Computed values

With HSE06 ΔSCF on r2SCAN+rVV10 geometries, we obtain for a surface Ga atom (bonded to 4 O; 4.7 Å below the adsorbate-free surface's top heavy atom) beside intact adsorbed TaCl5 on amorphous InGaZnO₄ with 6.9 OH groups/nm² (coverage = 0.86/nm2) (remark: its lab check passed, but had no case like this; one small patch, and a learned potential made the glass; the surface is metastable, as it has a lower form; at best metastable, as a reacted form is lower; a bond of the surface opens) a core-level Ga 2p3/2 binding-energy shift (relative to the substrate's own line) of -0.13 eV.